a-SiO2 with an OH site density of 4.1 sites/nm², reaction O-H* + Ru(EtCp)2 → O-Ru(EtCp)* + EtCpH (Ru(EtCp)2 = bis(ethylcyclopentadienyl)ruthenium) at a full inhibitor layer of (diethylamino)trimethylsilane (bound by SiMe3(NEt2) + H* → SiC3H9* + C4H11N; 2.8 per nm²), 1.45 nm² supercell, gas pressure 10 Pa by transition-state theory on ωB97M-V//r2SCAN+rVV10 (remark: not checked against measurements; from a constrained structure, not a true saddle; one patch of a glass that a learned potential made; the slab has a lower form; with estimated vibrations) -> log10 of the first-order rate constant for reaction of the adsorbed species, in s⁻¹, at 250 °C -45.0